DFT results

Ta2N [P-31m], dissolved Ag, rich limits set by the pure elements or spontaneous vacancies, ignoring other compounds | PBEsol on r²SCAN geometries (remark: the same calculation in r2SCAN missed its lab check) | equilibrium activation energy for diffusion by the Ta vacancy mechanism, relative to its most stable site (Ta-rich limit): 6.44 eV | equilibrium activation energy Q for diffusion via Ta vacancies in the N-rich limit, measured from its lowest-energy site: 4.85 eV